First-principles data

transition-state theory on HSE06-D3(BJ)//r2SCAN+rVV10 run on amorphous SiO2 surface with an OH density of 4.1 nm⁻², reaction CHO2* + H2 → HCOOH + H* at a full inhibitor layer of HCOOH (bound by HCOOH + OH* → CHO2* + H2O; 4.1 per nm²), in-plane cell area 1.45 nm², pressure of the gas 10 Pa (remark: r2SCAN+rVV10 missed its lab check on layers' densities and losses; one patch of a glass that a learned potential made; the slab has a lower form) finished: Arrhenius activation energy of the reaction from the adsorbed state (250 °C) = 1.19 eV, log10 of the rate constant of the reaction from the adsorbed state in s⁻¹ (250 °C) = -2.0, log10 of the reverse rate constant in s⁻¹ (250 °C) = 4.9, Arrhenius activation energy of desorption of the gaseous product (250 °C) = 0.39 eV, log10 of the rate constant of desorption of the gaseous product in s⁻¹ (250 °C) = 11.9, log10 of the reaction probability per collision (250 °C) = -14.5